Calculated properties

alpha-SnO (P4/nmm, No. 129), F_{O}-H_{i} complex, charge +2, atom: Sn with 3 O at 2.11 to 2.33 Å and 1 F at 2.48 Å, 2.5 Å from the defect | r2SCAN | Bader charge of Sn (ground state) 1.31 e | change in the Bader charge of Sn (from the perfect crystal) -0.01 e
monoclinic HfO2 (P21/c, No. 14), Sn_{Hf}-Cu_{i} complex, charge +3, atom: Sn with 7 O at 2.03 to 2.39 Å, part of the defect | r2SCAN | Bader charge of Sn (ground state) 2.57 e
zinc blende InP (F-43m, No. 216), Be_{In}-Sn_{In} complex, charge 0, atom: Sn with 4 P at 2.53 to 2.55 Å, part of the defect | r2SCAN | Bader charge of Sn (ground state) 1.00 e
RuSi (Pm-3m, No. 221), Sn_{Ru} | r2SCAN | Bader charge of Sn 0.48 e | magnetic moment of Sn 0 μB | relaxation volume 12.3 Å³ | shortest Sn-Si distance 2.68 Å | shortest Sn-Ru distance 2.90 Å
Sn_i in amorphous HfO2, net charge +2, mean of the cells | r2SCAN (remark: a learned potential made the glass) | Bader charge of Sn (at the start of migration) 1.42 e | net spin moment (at the start of migration) 0.0 μB | distance from Sn to its nearest atom (at the start of migration) 2.09 Å | strain energy of the glass (at the start of migration) 2.25 eV
single Sn interstitial in amorphous SiO2 containing one OH group for every six Si atoms, net charge 0, mean of the cells | r2SCAN (remark: the glass is a bond-switching model) | Bader charge of Sn (at the start of migration) 1.30 e | net spin moment (at the start of migration) 0.0 μB | distance from Sn to its nearest atom (at the start of migration) 1.87 Å | strain energy of the glass (at the start of migration) 6.07 eV
HfC (Fm-3m, No. 225), Sn_{Hf} | r2SCAN | Bader charge of Sn 1.71 e | magnetic moment of Sn 0 μB | relaxation volume 2.0 Å³ | shortest Sn-C distance 2.36 Å
RhAl (Pm-3m, No. 221), vacancy-mediated Sn diffusion, substitutional on the Al site, paired with V_Al | r2SCAN | Bader charge of Sn (at the transition state) 0.92 e | magnetic moment of Sn (at the transition state) 0 μB | relaxation volume (at the transition state) 8.8 Å³ | shortest Sn-Rh distance (at the transition state) 2.41 Å
ZrB2 (P6/mmm, No. 191), Sn_{B} | r2SCAN | Bader charge of Sn -0.53 e | magnetic moment of Sn 0 μB | relaxation volume 19.4 Å³ | shortest Sn-B distance 2.11 Å | shortest Sn-Zr distance 2.68 Å
NbC (Fm-3m, No. 225), Sn_{Nb} | r2SCAN | Bader charge of Sn 1.79 e | magnetic moment of Sn 0 μB | relaxation volume 3.7 Å³ | shortest Sn-C distance 2.27 Å
clean rutile SnO2(110), surface Sn atom (bonded to 5 O, and to O of the adsorbate; 1.5 Å below the adsorbate-free surface's top heavy atom; one of 2 alike) beside reacted acetic acid (split into C2H3O2 (on Sn) and H (on O)), coverage 0.78 × 10¹⁴ cm⁻² | r2SCAN on r2SCAN+rVV10 geometries (remark: other products may be lower) | Bader charge of Sn (ground state) 2.57 e | Bader charge of Sn (with the core hole, counting its charge) 2.87 e
Si(100)-(2×1):H,OH with one of each on every dimer and all OH along the same edge of the row, Sn atom (in Cl3Sn; bonded to 3 Cl, and to Si of the surface) of reacted SnCl4 (split into Cl3Sn (on Si) and Cl (on Si)), coverage 0.85 × 10¹⁴ cm⁻² | r2SCAN on r2SCAN+rVV10 geometries (remark: the surface is metastable, as it has a lower form; other products may be lower; less sure, as electrons probably drifted into a level that the hole pulls down) | Bader charge of Sn (with the core hole, counting its charge) 1.50 e | adsorbate's gain of Bader electrons with the core hole (which overstates the charge transfer) 0.51